an isolated pair of neutral K and Ge atoms, lowest electronic state found, classical scattering by the repulsive part of the potential, by centre-of-mass energy by scalar-relativistic ωB97M-V (remark: not checked against measurements) => σm at 100 eV 3.83 Å², σm at 300 eV 2.19 Å², σm at 1000 eV 1.08 Å², σm at 3000 eV 0.530 Å²
two-atom system of uncharged Cl and I in free space, energy: CM frame, scattering: classical, potential: repulsive part, state: lowest found by scalar-relativistic r²SCAN (remark: not checked against measurements) => σm at 100 eV 4.70 Å², σm at 300 eV 2.81 Å², σm at 1000 eV 1.40 Å², σm at 3000 eV 0.672 Å²
an isolated pair of neutral Ni and Sr atoms, lowest electronic state found, classical scattering by the repulsive part of the potential, by centre-of-mass energy by scalar-relativistic r²SCAN (remark: not checked against measurements) => σm at 100 eV 3.67 Å², σm at 300 eV 2.36 Å², σm at 1000 eV 1.35 Å², σm at 3000 eV 0.703 Å²
two-atom system of uncharged Co and Ge in free space, energy: CM frame, scattering: classical, potential: repulsive part, state: lowest found by scalar-relativistic LDA (remark: not checked against measurements) => σm at 100 eV 3.50 Å², σm at 300 eV 2.24 Å², σm at 1000 eV 1.19 Å², σm at 3000 eV 0.603 Å²
two-atom system of uncharged Zn and Sr in free space, energy: CM frame, scattering: classical, potential: repulsive part, state: lowest found by scalar-relativistic PBE0 (remark: not checked against measurements) => σm at 100 eV 4.10 Å², σm at 300 eV 2.49 Å², σm at 1000 eV 1.39 Å², σm at 3000 eV 0.730 Å²
two-atom system of uncharged P and Pb in free space, energy: CM frame, scattering: classical, potential: repulsive part, state: lowest found by scalar-relativistic PBE0 (remark: not checked against measurements) => σm at 100 eV 4.35 Å², σm at 300 eV 2.68 Å², σm at 1000 eV 1.44 Å², σm at 3000 eV 0.726 Å²
two-atom system of uncharged Cu and Ir in free space, energy: CM frame, scattering: classical, potential: repulsive part, state: lowest found by scalar-relativistic Hartree-Fock (remark: not checked against measurements) => σm at 100 eV 4.34 Å², σm at 300 eV 2.79 Å², σm at 1000 eV 1.61 Å², σm at 3000 eV 0.914 Å²
two-atom system of uncharged Nb and Te in free space, energy: CM frame, scattering: classical, potential: repulsive part, state: lowest found by scalar-relativistic ωB97M-V (remark: not checked against measurements) => σm at 100 eV 5.60 Å², σm at 300 eV 3.48 Å², σm at 1000 eV 1.90 Å², σm at 3000 eV 1.03 Å²
an isolated pair of neutral Si and Cd atoms, lowest electronic state found, classical scattering by the repulsive part of the potential, by centre-of-mass energy by scalar-relativistic LDA (remark: not checked against measurements) => σm at 100 eV 3.73 Å², σm at 300 eV 2.31 Å², σm at 1000 eV 1.18 Å², σm at 3000 eV 0.565 Å²
two-atom system of uncharged B and Hf in free space, energy: CM frame, scattering: classical, potential: repulsive part, state: lowest found by scalar-relativistic MP2 (remark: not checked against measurements; less sure, as one determinant describes the pair poorly) => σm at 100 eV 2.47 Å², σm at 300 eV 1.45 Å², σm at 1000 eV 0.697 Å², σm at 3000 eV 0.318 Å²
two-atom system of uncharged Sr and Pt in free space, energy: CM frame, scattering: classical, potential: repulsive part, state: lowest found by scalar-relativistic ωB97M-V (remark: not checked against measurements) => σm at 100 eV 4.99 Å², σm at 300 eV 3.32 Å², σm at 1000 eV 1.93 Å², σm at 3000 eV 1.07 Å²
two-atom system of uncharged Cd and Sn in free space, energy: CM frame, scattering: classical, potential: repulsive part, state: lowest found by scalar-relativistic r²SCAN (remark: not checked against measurements) => σm at 100 eV 5.44 Å², σm at 300 eV 3.56 Å², σm at 1000 eV 1.99 Å², σm at 3000 eV 1.09 Å²
two-atom system of uncharged Mn and Sn in free space, energy: CM frame, scattering: classical, potential: repulsive part, state: lowest found by scalar-relativistic r²SCAN (remark: not checked against measurements) => σm at 100 eV 4.51 Å², σm at 300 eV 2.76 Å², σm at 1000 eV 1.45 Å², σm at 3000 eV 0.769 Å²
two-atom system of uncharged Ne and Sn in free space, energy: CM frame, scattering: classical, potential: repulsive part, state: lowest found by scalar-relativistic Hartree-Fock (remark: not checked against measurements) => σm at 100 eV 3.48 Å², σm at 300 eV 2.08 Å², σm at 1000 eV 1.01 Å², σm at 3000 eV 0.473 Å²
two-atom system of uncharged Al and Cr in free space, energy: CM frame, scattering: classical, potential: repulsive part, state: lowest found by scalar-relativistic Hartree-Fock (remark: not checked against measurements) => σm at 100 eV 3.12 Å², σm at 300 eV 1.77 Å², σm at 1000 eV 0.786 Å², σm at 3000 eV 0.354 Å²
two-atom system of uncharged As and Cs in free space, energy: CM frame, scattering: classical, potential: repulsive part, state: lowest found by scalar-relativistic r²SCAN (remark: not checked against measurements) => σm at 100 eV 5.26 Å², σm at 300 eV 3.22 Å², σm at 1000 eV 1.76 Å², σm at 3000 eV 0.917 Å²